Computed values

## In3GaO6 (R3), neutral In vacancy (site 3 of 3), 40-atom cell, from the pure elements
PET-OMat-S (machine-learned potential) results
ΔEf: 8.10 eV

## ZrGeTe4 (Cmc21), neutral Te vacancy (site 1 of 4), 36-atom cell, from the pure elements
GGA-PBEsol results
remark: doubtful: it includes the strain energy of another functional's geometry
ΔEf: 0.69 eV

## KMgAs (P4/nmm), neutral vacant potassium site (Va_K), vs. pure elements, 24 atoms/cell
GGA-PBE results
ΔEf: 1.74 eV

## AlBNP (R3m), neutral phosphorus interstitial (P_i), vs. pure elements, 28 atoms/cell
PBE+D3(BJ) results
ΔEf: 5.26 eV